Calculations on thermal ALD of TiN on N/Ti-terminated TiN(100) from Ti(N(CH3)2)2Cl2, then N2H4 (doses: 10 Pa for 2 s then 100 Pa for 10 s, with 5 s purges) with a mean-field microkinetic model on rev-vdW-DF2 (worse than guessing on published processes) (remark: this model missed its lab check; the model lacks some of a nitride's states, so a lack of growth may be false; growth from the precursor alone may be false; the model has no sink for the precursor's carbon, so any that stays limits growth; no growth of TiN; that may be false, as this functional puts deposition too far uphill) yield a net growth per cycle (GPC) of N at 100 °C of 0.00 atoms/nm², a net growth per cycle (GPC) of Ti at 100 °C of 0.00 atoms/nm², a net growth per cycle (GPC) of N at 200 °C of 0.00 atoms/nm², a net growth per cycle (GPC) of Ti at 200 °C of 0.00 atoms/nm², a net growth per cycle (GPC) of N at 300 °C of 0.00 atoms/nm² and a net growth per cycle (GPC) of Ti at 300 °C of 0.00 atoms/nm². Calculations on the reaction 1/2 H2(g) → H(surface) on H adsorbed on clean Mo(100), coverage 1.3 nm⁻² (0.79 nm² cell) with r2SCAN+rVV10 (remark: this method missed its lab check; r2SCAN+rVV10's magnetism here may be an artefact) yield a mean energy change of the reaction on going from zero to this coverage of -0.83 eV.